## tetragonal TiPdSi2 (P4/mmm, tetragonal), +2% biaxial strain in the (001) plane
WC results
D(E) averaged from about 0.2 eV below to about 0.2 eV above EF: 0.487 states/eV per atom

## TlInSe (C2/m)
DFT-PBEsol results
formation energy from the elements: -0.30 eV atom⁻¹

## trigonal Mg2TaS3 (P-3m1, trigonal)
DFT-r2SCAN results
V/N: 16.6 Å3/atom

## tetragonal AgAuZnSiS4 (I-4, tetragonal), +2% biaxial strain in the (001) plane
B1WC results
calculated band gap: 1.77 eV